Computed values

- monoclinic BK2LiS3 in C2, monoclinic: DFT (r2SCAN) hole band mass in a direction inclined at 8° to [001] 2.0 mₑ, effective hole mass parallel to b 3.5 mₑ, hole mass 8° off the bc-plane normal 33 mₑ
- Sc6Au5Zn in Cmmm: DFT (r2SCAN) intensity reflection coefficient at 450 nm 32 %, intensity reflection coefficient at 550 nm 35 %, intensity reflection coefficient at 633 nm 47 %, intensity reflection coefficient at 650 nm 49 %